Simulation summary

Within r2SCAN+rVV10, Nb3SBr7 (space group P3m1) (at 300 K) is found to have a median speed (heat carriers along the worst direction) of 1.4 km/s and a median lifetime (heat carriers along the worst direction) of 37 ps.
Within r2SCAN+rVV10, orthorhombic CuGeO3 (at 300 K) is found to have a median speed (heat carriers along the best direction) of 3.1 km/s and a median lifetime (heat carriers along the best direction) of 4.7 ps.